Crystal & Symmetry & Case & Theory & Result \\
\hline
BiAgBaSe$_3$ & P2$_1$/m & - & PET-MAD-S 1.6 (machine-learned potential) & min. optical phonon freq. at Γ (imag. as negative) 32.52 1/cm; average lattice thermal conductivity at room temperature 0.805 W/(m·K); directionally averaged lattice thermal conductivity at room temperature without isotope scattering 0.805 W/(m·K) \\
CaSrGe$_2$Se$_4$ & P2/m & - & r²SCAN & min. optical phonon freq. at Γ (imag. as negative) -54.73 1/cm; mean high-frequency relative permittivity 9.256; long-wavelength index of refraction (isotropic average) 3.042 \\
NiCu$_5$Pt$_2$ & I4/mmm & biaxial ε$_∥$ = -2%, (100) plane & GGA-PBEsol & min. optical phonon freq. at Γ (imag. as negative) 62.98 1/cm \\
HfSnO4 & Cmmm & at 2.5 GPa & PET-MAD-S 1.6+D3(BJ) (machine-learned potential) & min. optical phonon freq. at Γ (imag. as negative) 107.1 1/cm; average lattice thermal conductivity at room temperature 33.73 W/(m·K); directionally averaged lattice thermal conductivity at room temperature without isotope scattering 34.40 W/(m·K) \\
Bi$_2$O$_2$Se & I4/mmm & [001]–[110] shear strain: +4.5% & AM05 & min. optical phonon freq. at Γ (imag. as negative) 48.61 1/cm \\
AuLaNaAs & F$\bar{4}$3m & - & GGA-PBEsol & min. optical phonon freq. at Γ (imag. as negative) 71.96 1/cm; birefringence (n$_e$ − n$_o$) 0.000 \\
TiAs$_2$S$_6$ & R3 & biaxial ε$_∥$ = -0.75%, (0001) plane & rVV10 & min. optical phonon freq. at Γ (imag. as negative) 85.83 1/cm \\
Ca2FeAgO6 & R-3 & - & r²SCAN & min. optical phonon freq. at Γ (imag. as negative) 42.01 1/cm \\